Computed values

alpha-MoSi$_2$, (110) facet, 6.8 Å thick film; r²SCAN; surface energy per unit area: 2.28 J/m²
PbSnS2 in R-3m, (10-10) surface, 3.6 Å film; GGA-PBE; surface energy per unit area: 0.36 J/m²
CdSnTe$_3$ in #160, (11$\bar{2}$0) facet, 8.7 Å thick film; GGA-PBE; surface energy per unit area: 0.00 J/m²
ZnWO4 in P2/c, (001) surface, 7.4 Å film; GGA-PBEsol; surface energy per unit area: 1.17 J/m²
Hg$_2$Mg in #139, (100) facet, 9.5 Å thick film; SevenNet-0 (machine-learned potential); surface energy per unit area: 0.27 J/m²
monoclinic Cu$_2$GeS$_3$, (010) facet, 11.2 Å thick film; PET-OMat-S (machine-learned potential); surface energy per unit area: 0.36 J/m²
BCo in #62, (001) facet, 5.8 Å thick film; GGA-PBEsol; surface energy per unit area: 3.55 J/m²
ordered NiGe$_{0.5}$Si$_{0.5}$ in #26, (010) facet, 11.2 Å thick film; DFT-LDA; surface energy per unit area: 2.41 J/m²
InBi in F-43m, (110) surface, 14.2 Å film; PET-OMat-S (machine-learned potential); surface energy per unit area: 0.24 J/m²
ferruccite (BF$_4$Na) in #63, (001) facet, 13.7 Å thick film; GGA-PBEsol; surface energy per unit area: 0.12 J/m²
Cu$_2$Se$_2$Tl in #139, (101) facet, 7.3 Å thick film; PET-MAD-S 1.6 (machine-learned potential); surface energy per unit area: 0.40 J/m²
Mg$_2$O$_3$Zn in #71, (001) facet, 9.0 Å thick film; PET-OMat-S (machine-learned potential); surface energy per unit area: 2.01 J/m²
As$_2$Fe in #58, (100) facet, 10.5 Å thick film; SevenNet-l3i5 (machine-learned potential); surface energy per unit area: 1.52 J/m²
Ag in R-3m, (0001) surface, 7.0 Å film; GGA-PBE (remark: doubtful: it includes the strain energy of another functional's geometry); surface energy per unit area: 0.74 J/m²; vs measured: Ag (Fm-3m): mean surface energy 1.13 J/m² (solid-vapor interface)
ZrTiSiGe in P21/m, (010) surface, 3.7 Å film; GGA-PBEsol; surface energy per unit area: 1.95 J/m²
TiTaSi2 in P-6m2, (11-20) surface, 5.8 Å film; MS2 (remark: doubtful: it includes the strain energy of another functional's geometry); surface energy per unit area: 2.14 J/m²
rutile GeO2 in P42/mnm, (100) surface, 13.3 Å film; MACE-MPA-0 (machine-learned potential); surface energy per unit area: 0.90 J/m²
AlO$_4$Ta in #12, (001) facet, 18.5 Å thick film; GGA-PBEsol; surface energy per unit area: 0.90 J/m²
orthorhombic InS, (001) facet, 5.9 Å thick film; MACE-MPA-0+D3(BJ) (machine-learned potential); surface energy per unit area: 0.77 J/m²
O$_2$Si in #9, (010) facet, 13.2 Å thick film; PBE+D3(BJ) (remark: doubtful: it includes the strain energy of another functional's geometry); surface energy per unit area: 1.81 J/m²; vs measured: O2Si (amorphous): mean surface energy 0.26 J/m² (296 K, total surface energy, anhydrous, heat of solution)
2H-GaSb, (11$\bar{2}$0) facet, 8.6 Å thick film; DFT-LDA (remark: doubtful: it includes the strain energy of another functional's geometry); surface energy per unit area: 0.58 J/m²
Pd2TeS3 in P21, (001) surface, 12.4 Å film; GGA-PBE (remark: doubtful: the cells may differ in a second way, such as a distortion that only some of them made, so their differences needn't come from the stated change); surface energy per unit area: -0.21 J/m²
L12 MnPt3 in Pm-3m, (111) surface, 8.9 Å film; GGA-PBEsol; surface energy per unit area: 2.01 J/m²
breithauptite (NiSb) in #194, (11$\bar{2}$0) facet, 3.9 Å thick film; GGA-PBEsol; surface energy per unit area: 0.93 J/m²